Computed values

the reaction CH3CH* → CH3C* + H* on Al-terminated θ-CuAl2(001); rev-vdW-DF2 (remark: this method missed its lab check; the surface itself rearranges); forward barrier E_a,fwd, referenced to the adsorbed reactant 1.34 eV
Si-Si bond scission by OH⁻(aq) in Si(OSiH3)(SiH3)2-SiH3 (a molecular model of Si under native oxide), with 3 extra explicit water molecules and 1 M etchant, via an associative route; B3LYP-D4/C-PCM (remark: this method missed its lab check; rough, as its top isn't a saddle); ΔG at 25 °C from the lower to the upper of the two points defining the ωB97M-V barrier 34.5 kJ/mol